First-principles data

A Ru_In center in cubic indium oxide (charge +2, spin 3/2, on the In site with 6 O at a mean 2.18 Å, about S6 symmetry, nucleus: In with 6 O at 2.10 to 2.33 Å, 3.36 Å from the atom with the most spin, mean of 6 alike) was studied in r²SCAN on HSE06 geometries (remark: the isotropic part lacks core polarization), where its isotropic hyperfine coupling constant a_iso for ¹¹⁵In equals 37.0 MHz and its ¹¹⁵In anisotropic HF coupling A_aniso (A∥ = A_iso + 2A_aniso) equals 2.64 MHz.
A Pt_Ga center in monoclinic IGZO (P2/m, #10) (Ga and Zn ordered in rows, charge +2, spin 1/2, about C1 symmetry, nucleus: In with 6 O at 2.13 to 2.25 Å, 3.68 Å from the atom with the most spin) was studied in PBEsol on HSE06 geometries (remark: the isotropic part lacks core polarization), where its isotropic hyperfine coupling constant a_iso for ¹¹⁵In equals -5.01 MHz and its ¹¹⁵In anisotropic HF coupling A_aniso (A∥ = A_iso + 2A_aniso) equals 0.39 MHz.
The (V_In–V_P) defect complex in indium phosphide (charge +1, spin 1/2, about Cs symmetry, nucleus: In with 4 P at 2.54 to 2.57 Å, 2.56 Å from the atom with the most spin) was studied in DD-PBE0 on HSE06 geometries (remark: the isotropic part lacks core polarization), where its isotropic hyperfine coupling constant a_iso for ¹¹⁵In equals -90.7 MHz and its ¹¹⁵In anisotropic HF coupling A_aniso (A∥ = A_iso + 2A_aniso) equals -1.91 MHz.